DFT results

formula & method & valence band offset of Ba2ZrS4 with respect to SnO2 [eV] & conduction band offset of Ba2ZrS4 with respect to SnO2 [eV] \\
\hline
I4/mmm Ba2ZrS4(001) on a P42/mnm SnO2(100) substrate & r2SCAN+rVV10 with HSE06 band edges & 1.80 & 0.304 \\